Calculated properties

* (001)-oriented orthorhombic ZrKF$_{5}$ surface [Immm, No. 71], 9.1 Å thick layer: vdW-DF2 CBM depth below vacuum 3.75 eV
* (100)-oriented orthorhombic Co$_{2}$LaAsN surface [Cmcm, No. 63], 3.7 Å thick layer: DFT-r2SCAN γ$_{surf}$ 1.36 J m⁻²
* hexagonal GaTi$_{2}$N [P6$_{3}$/mmc, No. 194]: HSE03 D(E) averaged from about 0.4 eV below to about 0.4 eV above E$_{F}$ 0.336 states/eV per atom
* monoclinic Ge$_{2}$Sb$_{4}$SeTe$_{7}$ [Pm, No. 6], I-for-Te substitution (site 2 of 7), sublattice concentration 1/14: r2SCAN+rVV10 ΔE$_{sub}$ 0.15 eV
* rhombohedral Te$_{4}$O$_{9}$ [R$\bar{3}$, No. 148], Zr-for-Te substitution (6-fold site), sublattice concentration 1/8: r2SCAN+rVV10 net spin magnetization integrated over the cell 2 μB, maximum spin magnetic moment on a single atom 0.157 μB
* TaMoS3Te [Pm]: HISS D(E) averaged from about 0.4 eV below to about 0.4 eV above E$_{F}$ 0.213 states/eV per atom
* Sc2ZrZn [P4/mmm]: DFT-HSE06 D(E) averaged from about 0.4 eV below to about 0.4 eV above E$_{F}$ 0.760 states/eV per atom
* tetragonal Hf$_{4}$N$_{5}$ [I4/m, No. 87], C-for-N substitution (4-fold site), sublattice concentration 1/20: vdW-DF D(E) averaged from about 0.4 eV below to about 0.4 eV above E$_{F}$ 0.175 states/eV per atom
* Ta2Co3Sn, (10-10) film, about 13 Å thick (on the ordered crystal's own axes), with Ni for the outermost Co: DFT-HSE06 D(E) averaged from about 0.2 eV below to about 0.2 eV above E$_{F}$ 0.694 states/eV per atom
* CuBC4N4 [P-43m], F substituting for N, 1 in 16: DFT-HSE06 (remark: doubtful) calculated max. energy gap near E$_{F}$ 2.943 eV
* (100)-oriented monoclinic InIr surface [C2/m, No. 12], 6.5 Å thick layer: DFT-HSE06 (remark: doubtful: the cells may differ in a second way, such as a distortion that only some of them made, so their differences needn't come from the stated change) work function 4.06 eV
* magnesium metasilicate post-perovskite, Ca-for-Mg substitution, sublattice concentration 1/12: mTASK calculated max. energy gap near E$_{F}$ 7.733 eV, calculated HOMO-LUMO gap 7.733 eV; vs experiment: undoped MgSiO3 (enstatite, Pbca): band gap = 8.8 eV (300 K, normal-incidence specular reflectance)